Computed values

PBEsol + SOC gives YAu2Si2 (I4/mmm) a plasma energy (a) of 4.8 eV and a plasma energy (c) of 4.8 eV.
r²SCAN + SOC gives holes in the valence band of titanium iron platinum antimonide Ti2FePtSb2 (I-42d, #122) (remark: The undoped crystal's own electrons and holes change the coefficient by 10 μV/K or more up to 10¹⁹ per cm³ at 900 K, and the second set's often at heavier doping and lower temperature too. Those values hang on the gap, and on giving electrons and holes the same relaxation time. HSE06 gives these bands a gap of 1.55 eV) a Seebeck coefficient at 300 K (doping 1e+18 per cm³) of 668 μV/K, a Seebeck coefficient at 300 K (doping 1e+19 per cm³) of 472 μV/K, a Seebeck coefficient at 300 K (doping 1e+20 per cm³) of 285 μV/K and a Seebeck coefficient at 300 K (doping 1e+21 per cm³) of 132 μV/K.
DFT (r2SCAN) gives CuMg(SeO4)2 (P2_1/c, #14) a mean on site force constant (Cu) of 201 N/m, a mean on site force constant (Mg) of 152 N/m, a mean on site force constant (Se) of 937 N/m and a mean on site force constant (O) of 278 N/m.
r²SCAN + SOC predicts that the strontium calcium antimonide Sr2Ca3Sb4 (P2_1/c, #14) (remark: The undoped crystal's own electrons and holes change the coefficient by 10 μV/K or more up to 10¹⁸ per cm³ at 300 K, up to 10²⁰ at 600 K and up to 10²⁰ at 900 K, and the second set's often at heavier doping and lower temperature too. Those values, of which some even have their sign reversed, hang on the gap, and on giving electrons and holes the same relaxation time. r2SCAN usually makes a gap too narrow. HSE06 gives these bands a gap of 0.52 eV) has a undoped conductivity over relaxation time (third, 300 K) of 0.019 ×10¹⁸ per Ω m s, a undoped conductivity over relaxation time (third, 600 K) of 0.64 ×10¹⁸ per Ω m s and a undoped conductivity over relaxation time (third, 900 K) of 2.2 ×10¹⁸ per Ω m s.
DFT (r2SCAN) gives the gold indium sulfide AuInS (P2_1/c, #14) a highest phonon frequency of 310 cm-1, a highest longitudinal phonon frequency at gamma of 306 cm-1, a mean phonon frequency of 156 cm-1, a Debye temperature of the mean phonon frequency of 299 K, a widest phonon gap of 16 cm-1 and a zero point energy of 29.0 meV/atom.
DFT (r2SCAN) gives AgSnTeO6 (C2/c, #15) (evaluated at temperature T = 600 K) a cubic forces at classical thermal displacements percent of harmonic of 20, a four phonon percent of heat carrying phonons scattering of 14 and a tunnelling percent of conductivity of 9.
DFT (r2SCAN) predicts that SrPt4P6 (C2/c) has a formation energy of -0.9 eV per atom.
DFT (r2SCAN) gives NaLa2(CO3)3F (P-6m2, #187) an electronic permittivity of 2.98, an ionic permittivity of 6.89, a refractive index of 1.73, a birefringence of 0.182, a reflectance below the gap of 0.071 and an electronic polarisability of 18.5 Å³ per formula unit.
r²SCAN+rVV10 and HSE06 predicts that C8H8Cl2CoN4 (I4_122, #98) has a largest longitudinal e of 0.00 C/m², a largest longitudinal d of 0.0 pC/N, a size of hydrostatic d of 0.0 pC/N, a largest longitudinal g of 0.0 mV m/N, a largest thickness coupling k2 of 0.0 % and a largest shear thickness coupling k2 of 0.1 %.
HSE06 + SOC predicts that holes in the valence band of cubic silver niobium oxide has a highest power factor over relaxation time (300 K) of 18 ×10¹⁰ W/(m K² s), a highest power factor over relaxation time (600 K) of 51 ×10¹⁰ W/(m K² s) and a highest power factor over relaxation time (900 K) of 74 ×10¹⁰ W/(m K² s).
DFT (r2SCAN) predicts that the cesium lithium gallium fluoride Cs2LiGaF6 (P-3m1, #164) has a rms displacement along one axis at 298 K (Cs) of 0.150 Å, a rms displacement along one axis at 298 K (Li) of 0.152 Å, a rms displacement along one axis at 298 K (Ga) of 0.113 Å and a rms displacement along one axis at 298 K (F) of 0.139 Å.
DFT (r2SCAN) predicts that yttrium sulfide fluoride (Pnma, #62) (evaluated at temperature T = 300 K) has a frequency below which heat is carried in 100 nm grains (50%) of 79 cm-1 and a frequency below which heat is carried in 100 nm grains (90%) of 232 cm-1.
r²SCAN + SOC gives free carriers (electrons) in magnesium mercury sulfide Mg4HgS5 (R3m, #160) a Seebeck coefficient at 900 K (doping 1e+18 per cm³) of -484 μV/K, a Seebeck coefficient at 900 K (doping 1e+19 per cm³) of -288 μV/K and a Seebeck coefficient at 900 K (doping 1e+20 per cm³) of -107 μV/K.
r²SCAN+U predicts that MnGaF5·2H2O (Imma, #74) has a nearest neighbours (O–H) of 0.97 Å, a nearest neighbours (H–F) of 1.80 Å, a nearest neighbours (Ga–F) of 1.88 Å and a nearest neighbours (Mn–F) of 2.14 Å.
r²SCAN and r²SCAN+rVV10 predicts that Cu2Al2Te3Se (C2) has a highest polar longitudinal frequency of 352 cm-1.
DFT (r2SCAN) predicts that NASICON-type BaZr4(PO4)6 has a rms displacement at 298 K (Ba, c) of 0.068 Å, a rms displacement at 298 K (Ba, perpendicular to c) of 0.214 Å, a rms displacement at 298 K (Zr, c) of 0.064 Å, a rms displacement at 298 K (Zr, perpendicular to c) of 0.073 Å, a rms displacement at 298 K (P, c) of 0.076 Å and a rms displacement at 298 K (P, perpendicular to c) of 0.075 Å.
DFT (r2SCAN) predicts that Na3Ba2B6O12F (P6_3/m, #176) has a vibrational free energy (50 K) of 97 meV/atom, a vibrational free energy (100 K) of 95 meV/atom, a vibrational free energy (200 K) of 85 meV/atom, a vibrational free energy (298 K) of 69 meV/atom, a vibrational free energy (600 K) of -11 meV/atom and a vibrational free energy (1000 K) of -168 meV/atom.
HSE06 + SOC gives electrons in Sr2MgGe2O7 (P-421m) a Seebeck coefficient at 600 K (doping 1e+18 per cm³) of -472 μV/K, a Seebeck coefficient at 600 K (doping 1e+19 per cm³) of -277 μV/K and a Seebeck coefficient at 600 K (doping 1e+20 per cm³) of -110 μV/K.
DFT (r2SCAN) gives the Ca-Pd compound Ca5Pd2 (C2/c, #15) a resistivity rise at 300 K of 0.35 % per K, a resistivity at 77 K of 5.4 μΩ cm, a resistivity of 8nm wire along best of three axes at 300 K of 49 μΩ cm, a current weighted mean free path at 300 K of 11 nm, a Drude lifetime at 300 K of 24 fs and an electronic thermal conductivity by Wiedemann Franz at 300 K of 27 W/(m K).
r²SCAN+U predicts that CoSnTeO6 (P-31c, #163) (evaluated at temperature T = 600 K) has a lattice thermal conductivity of 4.0 W/(m K), an isotopically pure lattice thermal conductivity of 4.0 W/(m K), a lattice thermal conductivity in 100 nm grains of 3.2 W/(m K), a lattice thermal diffusivity of 1.2 mm²/s, an isochoric heat capacity of 3.26 MJ/(m³ K) and a heat capacity weighted anharmonic linewidth percent of frequency of 2.6.
DFT (r2SCAN) gives the zinc manganese sulfide ZnMnS2 (P3m1, #156) (evaluated at temperature T = 300 K) a lattice thermal conductivity (a) of 20 W/(m K), a lattice thermal conductivity (b) of 20 W/(m K) and a lattice thermal conductivity (c) of 19 W/(m K).
DFT (r2SCAN) gives the nickel vanadium selenide NiV2Se4 (C2/m, #12) a net magnetic moment of 0.0 μB per atom.
DFT (r2SCAN) gives BaCu2GeSeS3 (P1, #1) a strongest infrared line of 372 cm-1, a strongest infrared line's intensity of 271 km/mol, a total infrared intensity of 1529 km/mol and a highest polar longitudinal frequency of 393 cm-1.
DFT (r2SCAN) predicts that Mg4B6O13 (I-43m, #217) has a strongest infrared line of 897 cm-1, a strongest infrared line's intensity of 12732 km/mol, a total infrared intensity of 19779 km/mol and a highest polar longitudinal frequency of 1194 cm-1.
r²SCAN + SOC gives holes in Zn2Si2AsP3 (C2) a Seebeck coefficient at 900 K (doping 1e+18 per cm³) of 681 μV/K, a Seebeck coefficient at 900 K (doping 1e+19 per cm³) of 484 μV/K, a Seebeck coefficient at 900 K (doping 1e+20 per cm³) of 296 μV/K and a Seebeck coefficient at 900 K (doping 1e+21 per cm³) of 137 μV/K.
HSE06 + SOC gives holes in the valence band of strontium titanium oxide Sr2Ti7O16 (R-3, #148) a Seebeck coefficient at 900 K (doping 1e+18 per cm³) of 832 μV/K, a Seebeck coefficient at 900 K (doping 1e+19 per cm³) of 634 μV/K, a Seebeck coefficient at 900 K (doping 1e+20 per cm³) of 435 μV/K and a Seebeck coefficient at 900 K (doping 1e+21 per cm³) of 238 μV/K.
DFT (r2SCAN) gives lead zirconate titanate 50/50 (P4mm, #99) a highest polar longitudinal frequency of 809 cm-1.
r²SCAN+rVV10 predicts that the yttrium indium zirconium telluride Y3In3ZrTe8 (R-3m, #166) (evaluated at temperature T = 300 K) has a cubic forces at classical thermal displacements percent of harmonic of 22, a four phonon percent of heat carrying phonons scattering of 11 and a tunnelling percent of conductivity of 13.
r²SCAN+rVV10 gives MgSeO3·6H2O (R3, #146) a highest phonon frequency of 3497 cm-1, a highest longitudinal phonon frequency at gamma of 3497 cm-1, a mean phonon frequency of 1058 cm-1, a Debye temperature of the mean phonon frequency of 2030 K, a widest phonon gap of 1248 cm-1 and a zero point energy of 196.8 meV/atom.
DFT (r2SCAN) gives RuSbAs (Pmn21) a mean on site force constant (Ru) of 246 N/m, a mean on site force constant (Sb) of 193 N/m and a mean on site force constant (As) of 189 N/m.
DFT (r2SCAN) gives spinel Y2MgS4 (evaluated at temperature T = 600 K) a lattice thermal conductivity of 4.0 W/(m K), an isotopically pure lattice thermal conductivity of 4.0 W/(m K), a lattice thermal conductivity in 100 nm grains of 2.6 W/(m K), a lattice thermal diffusivity of 2.4 mm²/s, an isochoric heat capacity of 1.64 MJ/(m³ K) and a heat capacity weighted anharmonic linewidth percent of frequency of 2.5.
r²SCAN+U gives NiAl2GeO6 (R3, #146) (evaluated at temperature T = 600 K) a frequency below which heat is carried in 100 nm grains (50%) of 128 cm-1 and a frequency below which heat is carried in 100 nm grains (90%) of 317 cm-1.